Crystal & Case & Functional & Lowest Wiberg bond order from Mo to the ligand's O & Highest Wiberg bond order from Mo to the ligand's O & Minimum Wiberg index of the Mo=O bonds & Largest Wiberg index of the Mo–oxido bonds & WBO(Mo–OH) \\
\hline
aqueous [MoO₂(O₂)(OH)]⁻ ion & roughly trigonal bipyramidal, singlet, ligand bound by 2 O; ligand, in any protonation state: peroxide & ωB97M-V/SMD//B3LYP-D4 with no outer waters & 0.58 & 0.71 & 1.58 & 1.59 & 0.73 \\